1. P on Si's site near the interface of SiO2 on Si(001) (model 3), at a depth of 1.5 Å in amorphous SiO₂ from interface 2, 4-fold coordinated by O: r²SCAN (remark: one site in one model; shallow levels aren't counted) stable charge state throughout the Si band gap 1 e